Calculated properties

compound & symmetry & system & theory & result \\
\hline
CuN$_{2}$P & I-42d, no. 122 & ε$_{biax}$ = +2.4% in the (001) plane & DFT (PBEsol) & median of the energy distribution of optical transitions 7.173 eV; E$_{strained}$ − E$_{unstrained}$ 8.553 meV per atom; mean in-plane stress (negative in compression) 6.292 GPa \\
Ca$_{2}$MgMoO$_{6}$ & P-1, no. 2 & in the Sr$_{2}$MgMoO$_{6}$ lattice & DFT (r2SCAN) & median of the energy distribution of optical transitions 7.187 eV \\
ordered W$_{0.75}$Mo$_{0.25}$O$_{3}$ & I4mm, no. 107 & - & DFT (r2SCAN) & median of the energy distribution of optical transitions 4.835 eV \\
ordered Ba$_{0.25}$Sr$_{0.75}$O$_{2}$ & Pmm2, no. 25 & strained +1.12% in shear between [001] and [100] & DFT (r2SCAN) & median of the energy distribution of optical transitions 9.926 eV; E$_{strained}$ − E$_{unstrained}$ 0.260 meV per atom; τ 0.402 GPa \\
S$_{4}$SeTi & P2/m, no. 10 & ε$_{biax}$ = -3.6% in the (100) plane & r2SCAN+D3(BJ) & median of the energy distribution of optical transitions 2.582 eV; E$_{strained}$ − E$_{unstrained}$ 31.45 meV per atom; mean in-plane stress (negative in compression) -7.146 GPa \\
PbTe & P6$_{3}$/mmc, no. 194 & under uniaxial strain of +2% in the [0001] direction, other dimensions fixed & HSE06+BSE & median of the energy distribution of optical transitions 2.404 eV \\
anatase TiO2 & I41/amd & -1% uniaxial strain along [100] & LAK & median of the energy distribution of optical transitions 5.999 eV; E$_{strained}$ − E$_{unstrained}$ 1.140 meV per atom; σ (uniaxial, tension positive) -3.086 GPa \\
CaO$_{4}$W & I4$_{1}$/a, no. 88 & - & DFT (PBEsol) & median of the energy distribution of optical transitions 8.036 eV \\